First-principles data

Q: What does HSE give for AsBrEu₂ [R-3m]?
A: The computed band gap is 0.63 eV.

Task: estimate the r2SCAN+rVV10 result for NbBr3F6 [P-1].
Answer: mean Bader charge (Nb) 3.15 e, mean Bader charge (Br) 0.28 e and mean Bader charge (F) -0.67 e

Q: What does r2SCAN+rVV10 give for C<sub>6</sub>H<sub>3</sub>ClF<sub>5</sub>N [P-1]?
A: The nearest neighbours (H–N) is 1.04 Å, the nearest neighbours (C–F) is 1.33 Å, the nearest neighbours (C–C) is 1.38 Å and the nearest neighbours (H–Cl) is 1.97 Å.

Q: What does r²SCAN give for AuGd<sub>4</sub>LiO<sub>8</sub> [Cmmm]?
A: The Neel temperature is 8.9 K, the mean field temperature is 15 K, the Curie Weiss temperature is -21 K, the magnon bandwidth is 1.1 meV and the fastest magnon speed is 0.32 km/s.